Calculated properties

Q: What does HSEsol give for 2H-WSe2 (P63/mmc) (remark: the highest polar mode's)?
A: The TO phonon at Γ is 323 cm⁻¹.

When BaSe (Fm-3m) is measured, the zone-centre TO phonon is 100 cm⁻¹.
Task: estimate the PBE+D3 result for B1 barium selenide.
Answer: TO phonon at Γ 108 cm⁻¹

Experimentally, C (Fd-3m) has a zone-centre TO phonon of 1332 cm⁻¹ (diamond, first-order Raman shift) and a zone-centre LO phonon of 39.96 THz (diamond).
Q: What does vdW-DF3-opt2 give for C (Fd-3m)?
A: The TO phonon at Γ is 1298 cm⁻¹ and the LO phonon at Γ is 1298 cm⁻¹.

Task: estimate the r2SCAN+rVV10 result for rhombohedral Cr1 O6 Sc3 (R-3) (remark: the highest polar mode's).
Answer: TO phonon at Γ 639 cm⁻¹

Experimentally, CuBr (F-43m) has a zone-centre TO phonon of 121 cm⁻¹ (zinc blende, 190 K, Raman).
Q: What does GGA-PBE give for γ-cuprous bromide (F-43m)?
A: The TO phonon at Γ is 118 cm⁻¹.

In experiments on ZnO (P63mc), the zone-centre TO phonon is 378 cm⁻¹ (wurtzite, A1, combustion powder calcined at 1200 C, Raman).
Task: estimate the r2SCANh result for wurtzite zinc(II) oxide (remark: the highest polar mode's).
Answer: TO phonon at Γ 406 cm⁻¹

As measured, CsBr (Pm-3m) has a zone-centre TO phonon of 73 cm⁻¹ (CsCl type, infrared reflectivity oscillator fit).
Q: What does SCAN give for CsCl-type cesium bromide (Pm-3m)?
A: The TO phonon at Γ is 71.6 cm⁻¹.

Task: estimate the HSE06+D3 result for berndtite (tin(IV) sulfide) (P-3m1) (remark: the highest polar mode's).
Answer: TO phonon at Γ 355 cm⁻¹

When KBr (Fm-3m) is measured, the zone-centre TO phonon is 119 cm⁻¹ (NaCl structure, electric-field-induced Raman).
Q: What does LAK give for NaCl-type potassium bromide?
A: The TO phonon at Γ is 128 cm⁻¹.

Task: estimate the B3LYP result for rhombohedral rubidium chlorate (R3m) (remark: the highest polar mode's).
Answer: TO phonon at Γ 943 cm⁻¹

Task: estimate the LDA result for zircon-type scandium orthophosphate (I4_1/amd) (remark: the highest polar mode's).
Answer: TO phonon at Γ 1077 cm⁻¹

In experiments on CsCl (Pm-3m), the zone-centre TO phonon is 99 cm⁻¹ (infrared reflectivity oscillator fit).
Q: What does r2SCANh give for α-cesium chloride (Pm-3m)?
A: The TO phonon at Γ is 95.2 cm⁻¹.

Task: estimate the r2SCAN+D3 result for Cr2O3 (R-3c) (remark: the highest polar mode's).
Answer: TO phonon at Γ 623 cm⁻¹

When EuTe (Fm-3m) is measured, the zone-centre TO phonon is 111.7 cm⁻¹ (2 K, IR measurements).
Q: What does RPBE give for rock-salt EuTe (Fm-3m)?
A: The TO phonon at Γ is 97.7 cm⁻¹.

In experiments on SrO (Fm-3m), the zone-centre TO phonon is 231 cm⁻¹.
Task: estimate the r²SCAN result for rock salt strontia (Fm-3m).
Answer: TO phonon at Γ 214 cm⁻¹

As measured, CdSe (P63mc) has a zone-centre TO phonon of 21 meV (wurtzite, 300 K, E1).
Task: estimate the revPBE+D3 result for wurtzite cadmium selenide (remark: the highest polar mode's).
Answer: TO phonon at Γ 172 cm⁻¹